* orthorhombic scandium indium telluride ScInTe<sub>3</sub> (#36): HSE06+D3 maximum distance from Te to its first-shell neighbors 2.981 Å
* Ge3Sn2SeTe4 (Imm2), +2% biaxial strain in the (001) plane: HSE06 maximum distance from Te to its first-shell neighbors 3.405 Å, lattice strain perpendicular to the (001) planes -1.392 %
* monoclinic HgZn<sub>4</sub>S<sub>2</sub>Te<sub>3</sub> (#8), under biaxial strain of -1.5% in the (001) plane: HSE06 maximum distance from Te to its first-shell neighbors 2.807 Å, lattice strain perpendicular to the (001) planes 1.450 %
* monoclinic ordered PbS<sub>0.75</sub>Te<sub>0.25</sub> (#12), uniaxial strain ε = +0.75% along [100]: HSE06 maximum distance from Te to its first-shell neighbors 3.196 Å, ⟨ε<sub>⊥</sub>⟩ -0.253 %
* HfTaTeSSe2 (C2/m), +1.6% biaxial strain in the (010) plane: r²SCAN+D3(BJ) maximum distance from Te to its first-shell neighbors 2.844 Å, lattice strain perpendicular to the (010) planes -0.357 %
* monoclinic Ag<sub>2</sub>CdSiSe<sub>3</sub>Te (#8), under an applied pressure of 1 GPa: HSE06 maximum distance from Te to its first-shell neighbors 2.813 Å, change in cell volume -1.996 %
* Cu3AgGa2Al2Te8 (C2), +1.6% biaxial strain in the (001) plane: HSE06 maximum distance from Te to its first-shell neighbors 2.771 Å, lattice strain perpendicular to the (001) planes -0.819 %
* monoclinic tantalum telluride Ta<sub>2</sub>Te<sub>3</sub> (#12), uniaxial strain ε = -0.5% along [010]: r²SCAN+D3(BJ) maximum distance from Te to its first-shell neighbors 2.888 Å, ⟨ε<sub>⊥</sub>⟩ 0.114 %
* In2GaTeSe2 (Cm), -3% uniaxial strain along [100]: HSE06+D3 maximum distance from Te to its first-shell neighbors 2.793 Å
* orthorhombic Cd<sub>3</sub>GeS<sub>3</sub>Te (#38), under biaxial strain of -1.5% in the (001) plane: HSE06 maximum distance from Te to its first-shell neighbors 2.863 Å, lattice strain perpendicular to the (001) planes 2.664 %
* monoclinic HfPt<sub>2</sub>Se<sub>4</sub>Te<sub>2</sub> (#8), under biaxial strain of +1% in the (001) plane: r²SCAN+D3(BJ) maximum distance from Te to its first-shell neighbors 2.918 Å, lattice strain perpendicular to the (001) planes -1.262 %
* monoclinic GaSb<sub>3</sub>S<sub>3</sub>Te<sub>3</sub> (#6), uniaxial strain ε = -0.5% along [010]: r²SCAN+D3(BJ) maximum distance from Te to its first-shell neighbors 3.468 Å, ⟨ε<sub>⊥</sub>⟩ 0.172 %
* triclinic SnTeS<sub>4</sub> (#2), under biaxial strain of -0.5% in the (100) plane: r²SCAN+D3(BJ) maximum distance from Te to its first-shell neighbors 2.881 Å, lattice strain perpendicular to the (100) planes 0.238 %
* monoclinic chromium bismuth telluride CrBi<sub>4</sub>Te<sub>7</sub> (#12), under biaxial strain of +1.6% in the (010) plane: PBEsol maximum distance from Te to its first-shell neighbors 3.363 Å, lattice strain perpendicular to the (010) planes -1.221 %
* monoclinic barium strontium palladium telluride Ba<sub>3</sub>SrPd<sub>4</sub>Te<sub>4</sub> (#5), under biaxial strain of +0.75% in the (010) plane: r²SCAN maximum distance from Te to its first-shell neighbors 2.730 Å, lattice strain perpendicular to the (010) planes -0.562 %
* monoclinic Sc<sub>4</sub>SbTe<sub>4</sub> (#12), uniaxial strain ε = -2% along [001]: r²SCAN maximum distance from Te to its first-shell neighbors 2.962 Å, ⟨ε<sub>⊥</sub>⟩ 0.523 %
* monoclinic BeCdHg<sub>4</sub>Zn<sub>2</sub>Te<sub>8</sub> (#8), under an applied pressure of 1 GPa: r²SCAN maximum distance from Te to its first-shell neighbors 2.854 Å, change in cell volume -2.199 %
* Ge4SeTe3 (Pm), -0.8% uniaxial strain along [100]: r²SCAN+rVV10 maximum distance from Te to its first-shell neighbors 3.311 Å, ⟨ε<sub>⊥</sub>⟩ 0.171 %
* PbSnTeSe (Pmm2), -1% uniaxial strain along [100]: HSE06 maximum distance from Te to its first-shell neighbors 3.300 Å, ⟨ε<sub>⊥</sub>⟩ 0.366 %
* monoclinic Pb<sub>3</sub>Hg<sub>2</sub>S<sub>2</sub>Te<sub>3</sub> (#8), uniaxial strain ε = +0.8% along [010]: PBEsol maximum distance from Te to its first-shell neighbors 3.226 Å, ⟨ε<sub>⊥</sub>⟩ -0.255 %
* Ag3TeSe4 (Cmmm), +1% uniaxial strain along [001]: r²SCAN maximum distance from Te to its first-shell neighbors 2.811 Å
* monoclinic Cu<sub>2</sub>HgPbSe<sub>2</sub>Te<sub>2</sub> (#5), uniaxial strain ε = -1% along [001]: r²SCAN maximum distance from Te to its first-shell neighbors 2.917 Å, ⟨ε<sub>⊥</sub>⟩ 0.410 %
* monoclinic Cs<sub>4</sub>Li<sub>3</sub>AgTi<sub>2</sub>Te<sub>8</sub> (#5), under biaxial strain of +2% in the (001) plane: r²SCAN maximum distance from Te to its first-shell neighbors 2.839 Å, lattice strain perpendicular to the (001) planes -1.660 %
* orthorhombic ordered Mg<sub>0.5</sub>Cd<sub>0.5</sub>Te (#38): HSE06 maximum distance from Te to its first-shell neighbors 2.923 Å